First-principles data

Calculations on RuSiTi (Ima2, No. 46) with r2SCAN yield a computed band gap of 0.00 eV.